We ran PET-MAD-S 1.6 (machine-learned potential) on trigonal SrCa2P2 (space group No. 164) and found that its compression modulus is 42 GPa.
We ran PET-OMat-S (machine-learned potential) on monoclinic BeZnCd8S4Te6 (space group No. 6) and found that its compression modulus is 42 GPa.
We ran PET-OMAD-S (machine-learned potential) on infinite-layer SrCuO2 (space group No. 123) and found that its compression modulus is 119 GPa.
We ran GFN1-xTB (tight binding) on Al2B5N7 (space group C2) and found that its compression modulus is 263 GPa.
We ran PBEsol on orthorhombic Na2SnCl4 (space group No. 65) and found that its compression modulus is 15 GPa.
We ran r²SCAN on monoclinic CsLiTeBr4Cl2 (space group No. 5) and found that its compression modulus is 12 GPa.
When cubic ordered KTa0.5Nb0.5O3 (space group No. 225) is calculated with SevenNet-l3i5 (machine-learned potential), the compression modulus is 179 GPa.
We ran r²SCAN on VZn2CdGa3 (space group C2/m) and found that its compression modulus is 98 GPa.
When Y2Co3Rh (space group R-3m) is calculated with r²SCAN (remark: not the ground state; doubtful), the compression modulus is 122 GPa.
When VW3Cr4 (space group P4/mmm) is calculated with SevenNet-l3i5 (machine-learned potential), the compression modulus is 293 GPa.
We ran PBEsol on tetragonal Y2Au2Pb (space group No. 136) and found that its compression modulus is 85 GPa.
We ran PET-MAD-S 1.6 (machine-learned potential) on Hf2Ti5N7 (space group R-3m) and found that its compression modulus is 246 GPa.
When monoclinic Fe2AlCd11 (space group No. 8) is calculated with MACE-MPA-0 (machine-learned potential), the compression modulus is 52 GPa.
When monoclinic BaScAuS3 (space group No. 11) is calculated with MACE-MPA-0 (machine-learned potential), the compression modulus is 57 GPa.
We ran r²SCAN on monoclinic Ba4GeTeIBr (space group No. 10) and found that its compression modulus is 22 GPa.
We ran Stillinger-Weber (force field) on Hg5Se2Te3 (space group I-4m2) and found that its compression modulus is 46 GPa.
When monoclinic ordered Cd0.5Zn0.5GeO3 (space group No. 15) is calculated with SevenNet-0 (machine-learned potential), the compression modulus is 71 GPa.
When tetragonal ZnSnBi2 (space group No. 122) is calculated with PBEsol, the compression modulus is 40 GPa.
We ran MACE-MPA-0 (machine-learned potential) on tetragonal Fe2PtNi2 (space group No. 99) and found that its compression modulus is 189 GPa.
When tetragonal Ti4CoCu3 (space group No. 107) is calculated with EAM (force field), the compression modulus is 112 GPa.
When orthorhombic Sr2CdBiSb (space group No. 36) is calculated with MACE-MPA-0 (machine-learned potential), the compression modulus is 27 GPa.
When tetragonal MoNi9Al2 (space group No. 123) is calculated with MACE-MPA-0 (machine-learned potential), the compression modulus is 197 GPa.
We ran MEAM (force field) on orthorhombic Ti3NiAl6 (space group No. 38) and found that its compression modulus is 124 GPa.
We ran r²SCAN on Ba2TiRuO6 (space group Fm-3m) and found that its compression modulus is 183 GPa.
We ran PET-OMAD-S (machine-learned potential) on orthorhombic Ga3Al2AsNP3 (space group No. 20) and found that its compression modulus is 90 GPa.
When tetragonal TiVW (space group No. 129) is calculated with PET-OMAD-S (machine-learned potential), the compression modulus is 157 GPa.
We ran PET-OMat-S (machine-learned potential) on Mg2ScSn3 (space group Cmmm) and found that its compression modulus is 55 GPa.
When orthorhombic ZrNiB4 (space group No. 65) is calculated with PET-OMat-S (machine-learned potential), the compression modulus is 234 GPa.
When tetragonal Pd4Pt5 (space group No. 139) is calculated with PBEsol, the compression modulus is 252 GPa.
We ran PET-MAD-S 1.6 (machine-learned potential) on NbW4Mo (space group Amm2) and found that its compression modulus is 205 GPa.
When tetragonal NiZnAl4 (space group No. 141) is calculated with PBEsol, the compression modulus is 99 GPa.
We ran MACE-MPA-0 (machine-learned potential) on tetragonal La5Ag3 (space group No. 123) and found that its compression modulus is 35 GPa.